SG4 run on YRu2P2 [I4/mmm] finished: average DOS within approximately ±0.2 eV of the Fermi level = 0.382 states/eV per atom